{"formula": "gas-phase reaction Mg(nPr)2 → Mg(nPr) + nPr", "xc": "r2SCAN-D4//PBE0-D3(BJ)", "remark": "not checked against measurements", "bond strength as the dissociation enthalpy at T = 298 K [kJ mol⁻¹]": 209.4}
{"formula": "otherwise H-terminated Ge(110)", "case": "reaction SiH2Cl* + H* → SiH2* + HCl(g) (elimination from an adsorbed fragment; the group's Cl leaves with the other site's H) at two bonded surface atoms (Ge-SiH2Cl and Ge-H), 1.36 nm² cell", "xc": "transition-state theory on rev-vdW-DF2//r2SCAN+rVV10", "remark": "not checked against measurements; the products lie above the transition state", "log10 of k in 1/s for the activated step at a temperature of 300 °C": -3.1, "log10 of k in 1/s for the activated step at a temperature of 400 °C": -0.8, "log10 of k in 1/s for the activated step at a temperature of 500 °C": 1.0}
{"formula": "InGaZnO4 in a low-density amorphous state at 4.75 g/cm³", "case": "In atom (neighbours O at 2.07, 2.08, 2.11, 2.12 and 2.22 Å; nearest metal Zn at 3.12 Å; 2.6 Å from the defect) at interstitial H (charge 0; as H on metal; nearest metals In at 2.3 Å, In at 2.5 Å, In at 2.6 Å, Ga at 2.7 Å and In at 2.8 Å)", "xc": "DFT-r2SCAN", "remark": "a learned potential made the glass; the structure isn't a minimum in HSE06; this method's Ga and In couplings were 30 to 70% too small in two measured radicals; the isotropic part lacks core polarization; this form is never the stable one in HSE06", "isotropic hyperfine interaction with the indium-115 nucleus [MHz]": -109, "smallest-magnitude principal value of the ¹¹⁵In hyperfine tensor [MHz]": -106, "A_mid(¹¹⁵In) (hyperfine principal value of intermediate magnitude) [MHz]": -108, "¹¹⁵In A-tensor principal value (largest by absolute value) [MHz]": -113}
{"formula": "Ru", "sg": "P63/mmc", "case": "free-standing 0.47 nm diameter [10-10] nanowire, 6 atoms per repeat, 300 K, current along the wire", "xc": "RPBE on rescaled r2SCAN geometries", "remark": "not checked against measurements", "ballistic conductance at E − E_F = -0.2 eV [G₀]": 3.15, "ballistic conductance at E − E_F = -0.1 eV [G₀]": 2.48, "ballistic conductance at E − E_F = +0.1 eV [G₀]": 3.17, "ballistic conductance at E − E_F = +0.2 eV [G₀]": 2.85}
{"formula": "the gas-phase dissociation Te(vinyl)⁺ → Te⁺ + C2H3", "xc": "ωB97M-V//ωB97X-D3(BJ)", "remark": "not checked against measurements", "dissociation energy at 0 K [eV]": 3.38}
{"formula": "OOH on Cu(111)", "xc": "rev-vdW-DF2", "nearest surface Cu distance from adsorbate O [Å]": 1.98, "internal O-O bond length of the adsorbate [Å]": 1.57, "O-H bond length of the adsorbed species [Å]": 0.98}
{"formula": "amorphous In-Ga-Zn oxide (In:Ga:Zn = 1:2:1)", "case": "O atom (bonded to 1 In, 1 Ga and 1 Zn; 3.50 Å from the defect) at an O vacancy (charge +2; the missing O was bonded to 3 In; nearest metals In at 2.3 Å, In at 2.5 Å, In at 2.7 Å, Ga at 3.3 Å and Ga at 3.9 Å)", "xc": "HSE06 on r2SCAN geometries", "remark": "such values missed their lab check; a learned potential made the glass", "¹⁷O C_Q [MHz]": 4.78}
{"formula": "cubic BAs", "sg": "F-43m", "case": "Co on B's site", "xc": "DFT-r2SCAN", "nearest-neighbour Co–As distance, charge state +1 [Å]": 2.21, "displacement of Co from the lattice site in charge state +1 [Å]": 0.01, "nearest-neighbour Co–As distance, charge state 0 [Å]": 2.21, "displacement of Co from the lattice site in charge state 0 [Å]": 0.01}
{"formula": "(100) silicon with a 2×1 dimer reconstruction and every dimer atom singly Cl-terminated", "case": "etch step (*O)(*Si)(*SiCl)SiCl + HCl(g) → (*O)(*SiCl)SiCl2 + *SiH (HCl breaking the Si-Si back bond; O inserted in one of its back bonds), 1.18 nm² cell", "xc": "transition-state theory on RPBE//r2SCAN+rVV10", "remark": "r2SCAN+rVV10 missed its lab check on barriers; a lower path may exist", "log10 of the reaction rate per free site in s⁻¹ from the gas phase at 1 Torr and 25 °C": -36.7, "log10 of the reaction rate per free site in s⁻¹ from the gas phase at 1 Torr and 250 °C": -19.5, "log10 of the reaction rate per free site in s⁻¹ from the gas phase at 1 Torr and 600 °C": -10.3}
{"formula": "H diffusing outward at the Rh(111) surface", "case": "1.8 H atoms/nm², from its most stable site up to 2.15 Å deep to that on the surface, no tunneling", "xc": "rev-vdW-DF2 + harmonic transition-state theory", "rate constant at 200 °C expressed as log₁₀(k/s⁻¹)": 12.4, "rate constant at 300 °C expressed as log₁₀(k/s⁻¹)": 12.5, "rate constant at 400 °C expressed as log₁₀(k/s⁻¹)": 12.6}
{"formula": "β-Si3N4(0001) with 6.0 OH and 6.0 NH per nm², carrying the product of O-H* + MoO2Br2 → O-MoO2Br* + HBr", "case": "H2 adsorbed, 1.50 nm² cell", "xc": "r2SCAN+rVV10", "remark": "the reference surface relaxed to a lower form; the slab has a lower form", "dipole moment change per cell upon adsorption (positive end outward = positive) [e Å]": 0.05, "shift in the adsorption energy due to zero-point vibrations [eV]": 0.07, "harmonic adsorption entropy at 250 °C and 1 bar [J/(mol K)]": -78}
{"formula": "wz-GaN:Mg,Si with 25% Mg and 25% Si as percentages of all cation sites", "case": "stress-free, one quasi-random Ga24Mg12Si12N48 cell, single domain", "xc": "DFT-HSE06", "remark": "not checked against measurements", "stress-form piezoelectric constant (e33) [C/m2]": 1.07, "stress-form piezoelectric constant (e31) [C/m2]": -0.43, "stress-form piezoelectric constant (e15) [C/m2]": -0.27, "e31,eff of a substrate-clamped thin film [C/m2]": -0.73}
{"formula": "the reaction Al(N(CH3)2)3Cl* → Al(N(CH3)2)2Cl* + N(CH3)2* on Al/Ni-terminated NiAl(110)", "xc": "harmonic transition-state theory on optB88-vdW//rev-vdW-DF2", "remark": "the same calculation in rev-vdW-DF2 missed its lab check on barriers", "log10 of the forward rate constant in s⁻¹ at 200 °C": 10.8, "log10 of the forward rate constant in s⁻¹ at 300 °C": 11.1, "log10 of the forward rate constant in s⁻¹ at 400 °C": 11.4, "log10 of the site-normalized backward rate constant in s⁻¹ at unit coverages, 300 °C": 5.7}
{"formula": "H adatom on Si-precovered tetragonal MoSi2(112) (Si termination plus 16.9 Si adatoms/nm²)", "case": "1.24 nm² cell", "xc": "rev-vdW-DF2", "remark": "this method missed its lab check on clean surfaces; the surface itself rearranges; the layer rearranges into a lower form than its reference; the layer has a lower arrangement that the search missed", "reaction energy of formation from gaseous H2 [eV]": -0.70, "change in E_ads with respect to the pristine surface (positive = less strongly bound) [eV]": -0.18}
{"formula": "hydroxylated m-ZrO2(-111) surface (4.5 bridging OH/nm²)", "case": "reaction Mo(NMe2)4 → Mo(NMe2)3* + NMe2* (with further changes of bonds; Mo(NMe2)4 = tetrakis(dimethylamido)molybdenum), 1.33 nm² cell, gas at 10 Pa", "xc": "transition-state theory on r2SCAN+rVV10", "remark": "this method missed its lab check on sticking probabilities; a lower path may exist; includes a rearrangement of the surface; its electronic state is in doubt; other bonds change too; with estimated vibrations", "base-10 logarithm of the per-site net rate in s⁻¹ at 150 °C, assuming no competing reactions": -5.0, "base-10 logarithm of the per-site net rate in s⁻¹ at 250 °C, assuming no competing reactions": -4.4, "base-10 logarithm of the per-site net rate in s⁻¹ at 350 °C, assuming no competing reactions": -4.6, "base-10 logarithm of the per-site net rate in s⁻¹ at 450 °C, assuming no competing reactions": -4.8}
{"formula": "gas-phase electron-impact dissociative ionization e + HOCl → ClO⁺ + H + 2e", "xc": "B2GP-PLYP-D3(BJ)//ωB97X-D3(BJ)", "remark": "not checked against measurements", "thermochemical onset at 0 K [eV]": 14.67}
{"formula": "TaCl5* + AlH2* -> TaCl4* + AlH2Cl* on Al-terminated Al3Ta (110)", "xc": "harmonic transition-state theory on RPBE//rev-vdW-DF2", "log10 of the forward rate constant in s⁻¹ at 200 °C, per site at unit coverages": 11.0, "log10 of the forward rate constant in s⁻¹ at 300 °C, per site at unit coverages": 11.3, "log10 of the forward rate constant in s⁻¹ at 400 °C, per site at unit coverages": 11.4}
{"formula": "reaction CNH2* → NH2* + C* on Si-terminated ZrSi2(021) (axes c < a < b)", "xc": "rev-vdW-DF2", "stretched C-N bond length in the TS geometry (bond breaking) [Å]": 2.01, "ν_imag of the transition state (magnitude, slab frozen) [cm^-1]": 333, "net adsorbate charge at the transition state from Bader analysis [e]": -2.34, "ZPE difference between transition state and initial state [eV]": -0.08}
{"formula": "tetragonal (P42/nmc) HfO2 with N on 3.12% of the anion sites and compensating vacancies on 1.56% of the O sites", "case": "clamped to the polar phase's (111) plane at +2% biaxial strain, in its own lowest orientation, Hf32O61N2 cell", "xc": "DFT-r2SCAN", "remark": "the same calculation in r2SCAN+rVV10 missed its lab check; the tetragonal cell is distorted, and is tetragonal only on average", "average clamped static dielectric constant": 27.7, "clamped out-of-plane static dielectric constant, with the fourfold axis tilted about 55° from the normal": 25.5, "ε_min^S (static, smallest principal value)": 20.4, "intermediate principal value of the clamped static dielectric tensor": 30.1, "largest eigenvalue of the static dielectric tensor at fixed strain": 32.5}
{"formula": "gas-phase reaction WOCl3 → WOCl2 + Cl", "xc": "a collision-limit estimate on PBE0-D3(BJ) with Lindemann falloff", "remark": "not checked against measurements; a ground state's spin is unsure", "upper bound on the rate constant as log10(k/s⁻¹), 300 °C, 100 Pa N2": -17.0}
{"formula": "Hf2GaSb3", "sg": "P-4m2", "case": "r2SCAN structure", "xc": "DFT-PBEsol", "⟨v_F⟩ [×10⁵ m/s]": 6.62}
{"formula": "amorphous TiO2", "case": "reaction Ti-O + H2 → Ti-H + H-O of one molecule with one Ti-O bond, at one 1.82 Å bond picked for a low product, with the attacked Ti bonded to 5 O, and the leaving O to 2 Ti at an angle of 146° to the bond", "xc": "rev-vdW-DF2 on r2SCAN+rVV10 geometries", "remark": "not checked against measurements; a learned potential made the glass; other bonds change too; the search is unsure in glasses with a metal", "energy of the molecular precursor state relative to the gas-phase molecule plus the empty glass [eV]": 0.77}
{"formula": "one Fe atom on free-standing monolayer 1T-PtSe2 with two Se vacancies, one in each face and as close as they can be", "xc": "RPBE on r2SCAN+rVV10 geometries", "remark": "not checked against measurements; leaving the opening costs more", "permeation barrier across the sheet, referenced to the landing site [eV]": 0.55}
{"formula": "Ti(NH3)Br3(a) → Ti(NH3)Br2(a) + Br(a) on TiN(100)-N/Ti", "xc": "rev-vdW-DF2", "remark": "this method missed its lab check", "reaction barrier measured from the adsorbed reactant [eV]": 0.81}
{"formula": "F-decorated Si dangling-bond defect (two Si-Si back bonds, one Si-O back bond) close to the Si(001)-HfO2 interface", "case": "0.5 Å into the Si from interface 1, the upper (001) face of Si against HfO2", "xc": "DFT-r2SCAN", "remark": "one site in one model; shallow levels aren't counted; a lower structure may be missing", "thermodynamically stable charge state across the entire band gap of Si [e]": 0.00}
{"formula": "Si2N2O", "sg": "Cmc21", "case": "F on O's site, charge +1, Cs symmetry", "xc": "HSE06 at r2SCAN's lattice", "average distance between the defect F atom and 2 neighboring Si atoms [Å]": 1.787}
{"formula": "zinc blende GaN with Mg on 16.7% of the cation sites and Si on 16.7% of the cation sites", "case": "stress-free, one quasi-random Ga32Mg8Si8N48 cell", "xc": "DFT (LDA)", "remark": "the same calculation in HSE06 missed its lab check", "theoretical energy gap (counting any defect levels) [eV]": 2.1}
{"formula": "amorphous SiO2 with 4.1 OH per nm²", "case": "reaction MoOF4 → MoOF3* + F* at a full inhibitor layer of (dimethylamino)trimethylsilane (bound by SiMe3(NMe2) + H* → SiC3H9* + C2H7N; 2.8 per nm²), 1.45 nm² cell, gas at 10 Pa", "xc": "transition-state theory on rev-vdW-DF2//r2SCAN+rVV10", "remark": "not checked against measurements; an unconfirmed saddle; one patch of a glass that a learned potential made; the slab has a lower form; with estimated vibrations", "log10 of the forward rate constant from the adsorbed state (s⁻¹) at 400 °C": 1.2}
{"formula": "(Al, Ta) co-doped BaTiO3 perovskite (1 Al and 1 Ta on Ti sites per 8 f.u.)", "case": "lowest arrangement found, stress-free, space group Cm, pseudocubic axes a ≤ b ≤ c", "xc": "PBEsol on r2SCAN+rVV10 geometries", "remark": "not checked against measurements", "average a-axis dynamical effective charge of oxygen [e]": -2.99, "bb component of the Born effective charge tensor averaged over O sites [e]": -2.99, "average c-axis Born charge of oxygen [e]": -2.92}
{"formula": "hydroxylated (0001) surface of α-Al2O3 with a bridging OH density of 15.3 nm⁻²", "case": "surface O atom (bonded to 2 Al, and to Hf of the adsorbate; accepting an H bond from O; level with the adsorbate-free surface's top heavy atom) beside the adsorbed product of the step O-Hf(NEtMe)3* + H2O → O-Hf(NEtMe)2(OH)* + HNEtMe (earlier: Hf(NEtMe)4 binds at O-H and loses NEtMe as HNEtMe), coverage 0.73 per nm²", "xc": "HSE06 ΔSCF on r2SCAN+rVV10 geometries", "remark": "its lab check passed, but had no case like this; the product may have lower forms", "binding energy E_b of the oxygen 1s level with respect to the vacuum level of the surface without adsorbates (calibrated to one measured line) [eV]": 533.47, "XPS chemical shift of O 1s from the substrate component [eV]": -0.68}
{"formula": "rock-salt MgO", "case": "Tc_Mg, in its lowest form at each charge", "xc": "DD-r2SCAN", "remark": "the supercell may bias an open shell's anisotropy; not checked against measurements", "lower bound over defect orientations of the formation energy change per unit tensile biaxial strain in the (001) plane, defect charge 0 [meV/%]": -64, "maximum dE_f/dε over defect orientations for biaxial tensile strain in the (001) plane, charge state 0 [meV/%]": -33, "strain sensitivity of the defect formation energy under [110] uniaxial tensile stress, signed minimum over orientations (q = 0) [meV/%]": -30, "highest slope of formation energy vs. tensile strain among defect orientations, uniaxial stress along [110], charge 0 [meV/%]": -15}
{"formula": "W(C6H6)(CO)3(s)", "case": "molecular crystal, space group P21/m, 2 formula units per primitive cell", "xc": "r2SCAN+rVV10//rev-vdW-DF2", "remark": "the same calculation in rev-vdW-DF2 missed its lab check on differences between like compounds", "static sublimation energy without vibrational contributions [kJ mol⁻¹]": 123.5, "latent heat of sublimation at 298 K [kJ mol⁻¹]": 116.4}